Computed values

monoclinic SnCdAg2SeS3 (Cm)
functional: r2SCAN+rVV10
average vibrational frequency of the silver atoms: 69 cm^-1
average vibrational frequency of the cadmium atoms: 94 cm^-1
average vibrational frequency of the tin atoms: 141 cm^-1
average vibrational frequency of the selenium atoms: 145 cm^-1
average vibrational frequency of the sulfur atoms: 248 cm^-1

orthorhombic TeO3 (Pnna)
functional: r2SCAN
average vibrational frequency of the tellurium atoms: 251 cm^-1
average vibrational frequency of the oxygen atoms: 476 cm^-1

rhombohedral ZnCd4S5 (R3m)
functional: r2SCAN
average vibrational frequency of the cadmium atoms: 101 cm^-1
average vibrational frequency of the zinc atoms: 128 cm^-1
average vibrational frequency of the sulfur atoms: 251 cm^-1

MnTa2S6 (C2/m)
functional: r2SCAN+rVV10
phonon band centre: 243 cm^-1
TD derived from the average phonon frequency: 467 K
largest frequency gap in the phonon band structure: 0 cm^-1
E_ZPE: 45.3 meV/atom
specific heat cv at 298 K: 0.324 J g⁻¹ K⁻¹

rhombohedral RhSr4O6 (R-3c)
functional: r2SCAN
phonon band centre: 273 cm^-1
TD derived from the average phonon frequency: 523 K
largest frequency gap in the phonon band structure: 11 cm^-1
E_ZPE: 50.7 meV/atom
specific heat cv at 298 K: 0.423 J g⁻¹ K⁻¹

orthorhombic CdMg2TeSe2 (Cmc2_1)
functional: r2SCAN+rVV10
average vibrational frequency of the magnesium atoms: 243 cm^-1
average vibrational frequency of the cadmium atoms: 96 cm^-1
average vibrational frequency of the tellurium atoms: 103 cm^-1
average vibrational frequency of the selenium atoms: 136 cm^-1

LiNbO3-type SnZnO3
functional: r2SCAN
average vibrational frequency of the zinc atoms: 175 cm^-1
average vibrational frequency of the tin atoms: 212 cm^-1
average vibrational frequency of the oxygen atoms: 447 cm^-1

monoclinic IrMgSm2O6 (P2_1/c)
functional: r2SCAN
average vibrational frequency of the samarium atoms: 131 cm^-1
average vibrational frequency of the magnesium atoms: 349 cm^-1
average vibrational frequency of the iridium atoms: 193 cm^-1
average vibrational frequency of the oxygen atoms: 425 cm^-1

cubic Ir2HgS4 (Fd-3m)
functional: r2SCAN
average vibrational frequency of the mercury atoms: 66 cm^-1
average vibrational frequency of the iridium atoms: 156 cm^-1
average vibrational frequency of the sulfur atoms: 326 cm^-1

orthorhombic VSe5 (Cmcm)
functional: r2SCAN+rVV10
phonon band centre: 161 cm^-1
TD derived from the average phonon frequency: 310 K
largest frequency gap in the phonon band structure: 31 cm^-1
E_ZPE: 30.0 meV/atom
specific heat cv at 298 K: 0.316 J g⁻¹ K⁻¹

tetragonal AlAgSiTe4 (I-4)
functional: r2SCAN+rVV10
average vibrational frequency of the silver atoms: 81 cm^-1
average vibrational frequency of the aluminum atoms: 274 cm^-1
average vibrational frequency of the silicon atoms: 319 cm^-1
average vibrational frequency of the tellurium atoms: 105 cm^-1

triclinic Cr3Ca3N5 (P-1)
functional: r2SCAN
average vibrational frequency of the calcium atoms: 201 cm^-1
average vibrational frequency of the chromium atoms: 287 cm^-1
average vibrational frequency of the nitrogen atoms: 428 cm^-1

CuAu-I AlInAs2
functional: r2SCAN+rVV10
average vibrational frequency of the indium atoms: 126 cm^-1
average vibrational frequency of the aluminum atoms: 292 cm^-1
average vibrational frequency of the arsenic atoms: 175 cm^-1

monoclinic Ag5LaBa2S6 (C2/m)
functional: r2SCAN
average vibrational frequency of the silver atoms: 78 cm^-1
average vibrational frequency of the barium atoms: 84 cm^-1
average vibrational frequency of the lanthanum atoms: 111 cm^-1
average vibrational frequency of the sulfur atoms: 209 cm^-1

monoclinic NbCl4 (C2/m)
functional: r2SCAN+rVV10
average vibrational frequency of the niobium atoms: 198 cm^-1
average vibrational frequency of the chlorine atoms: 199 cm^-1

Ca3SiO5 (P63mc)
functional: r2SCAN
average vibrational frequency of the calcium atoms: 232 cm^-1
average vibrational frequency of the silicon atoms: 580 cm^-1
average vibrational frequency of the oxygen atoms: 437 cm^-1

cubic MnBa2TeO6 (Fm-3m)
functional: r2SCAN+U
average vibrational frequency of the barium atoms: 110 cm^-1
average vibrational frequency of the manganese atoms: 193 cm^-1
average vibrational frequency of the tellurium atoms: 258 cm^-1
average vibrational frequency of the oxygen atoms: 386 cm^-1

triclinic Y2As4O9 (P-1)
functional: r2SCAN
average vibrational frequency of the yttrium atoms: 176 cm^-1
average vibrational frequency of the arsenic atoms: 236 cm^-1
average vibrational frequency of the oxygen atoms: 429 cm^-1

rhombohedral Ga3O7P (R3m)
functional: r2SCAN
average vibrational frequency of the gallium atoms: 244 cm^-1
average vibrational frequency of the phosphorus atoms: 659 cm^-1
average vibrational frequency of the oxygen atoms: 515 cm^-1

monoclinic CuY2P2O (C2/m)
functional: r2SCAN
phonon band centre: 232 cm^-1
TD derived from the average phonon frequency: 446 K
largest frequency gap in the phonon band structure: 31 cm^-1
E_ZPE: 43.2 meV/atom
specific heat cv at 298 K: 0.415 J g⁻¹ K⁻¹

tetragonal Fe7Mn (I4/mmm)
functional: r2SCAN
average vibrational frequency of the manganese atoms: 202 cm^-1
average vibrational frequency of the iron atoms: 201 cm^-1

FePdOTe (P4/nmm)
functional: r2SCAN
average vibrational frequency of the iron atoms: 193 cm^-1
average vibrational frequency of the palladium atoms: 116 cm^-1
average vibrational frequency of the oxygen atoms: 363 cm^-1
average vibrational frequency of the tellurium atoms: 99 cm^-1

orthorhombic W3Y2O12
functional: r2SCAN
average vibrational frequency of the yttrium atoms: 190 cm^-1
average vibrational frequency of the tungsten atoms: 202 cm^-1
average vibrational frequency of the oxygen atoms: 436 cm^-1

defect chalcopyrite Al2HgTe4
functional: r2SCAN+rVV10
average vibrational frequency of the mercury atoms: 61 cm^-1
average vibrational frequency of the aluminum atoms: 279 cm^-1
average vibrational frequency of the tellurium atoms: 104 cm^-1